Calculated properties

Calculations on ScInGa2O6 (R3, #146) (R3 order with 75% unlike pairs) with PET-OMat-S+D3(BJ) (machine-learned potential) yield an energy relative to the R3 order with 25% unlike pairs of 15.40 meV/atom.
Calculations on Li2TaNbO6 (R3, #146) (R3 order with 12% unlike pairs) with revPBE (remark: doubtful: it includes the strain energy of another functional's geometry) yield an energy relative to the R3 order with 25% unlike pairs of 114.6 meV/atom.